DFT results

Formula, Symmetry, System, Functional, Remark, Result
monoclinic Ta2Te3, C2/m, -, rev-vdW-DF2, -, density of states within about 0.2 eV of the Fermi level 0.468 states/eV per atom
In2Ga3P3Sb2, R3m, -, PBEsol, -, theoretical band gap 0.00 eV
rhombohedral CoPd2PtSe6, R-3, -, MACE-MPA-0 (machine-learned potential), -, volume 20.1 Å³ per atom
Mn4Ru8SbAs3, Pm-3m, -1.5% uniaxial strain along [001], BEEF-vdW, -, net moment 1.00 μB per atom
rhombohedral SbN9, R-3, -, HSE06+D3, -, theoretical band gap 3.89 eV
tetragonal W3MoCu2Al10, P4/mmm, -, EAM (force field), -, volume 16.1 Å³ per atom
Pb3ZnHg2Te6, Cmmm, -, HSE06, doubtful: it includes the strain energy of another functional's geometry, energy of formation -0.26 eV per atom
Nb3FeCu, Fmmm, -0.75% biaxial strain in the (001) plane, r2SCAN, -, volume 15.8 Å³ per atom
cubic Ba2FeH6, Fm-3m, -, PBEsol, without LO-TO splitting, top optical phonon 1623 cm⁻¹
tetragonal BaYMn4P4, P4/mmm, -, PBEsol, without LO-TO splitting, top optical phonon 415 cm⁻¹
tetragonal CrFe5Cu2, I4/mmm, -, PBEsol+SOC, doubtful, "density of states within about 0.2 eV of the Fermi level 1.106 states/eV per atom; largest spin moment on one atom 2.441 μB; largest orbital moment on one atom, in size 0.062 μB"
tetragonal CoPt2Pd5, I4/mmm, spin-unpolarized, rSCAN, -, density of states within about 0.4 eV of the Fermi level 1.796 states/eV per atom
MnCu3Zn4, P4/mmm, -, MACE-MPA-0 (machine-learned potential), -, shear modulus (Hill average) 36.79 GPa; Young's modulus (Hill average) 98.75 GPa; elastic constant C11 152.0 GPa; elastic constant C12 56.67 GPa; elastic constant C13 101.7 GPa; elastic constant C33 117.2 GPa
cubic molybdenum(VI) fluoride, Im-3m, at 6 GPa, LDA, -, elastic constant C11 195.4 GPa; elastic constant C12 13.69 GPa; elastic constant C44 -16.46 GPa
Au4Ag2Bi3, C2/m, -, rVV10, -, theoretical band gap 0.00 eV
monoclinic Sc2Sn2O7, C2/m, -, LDA, -, theoretical smallest direct gap 2.887 eV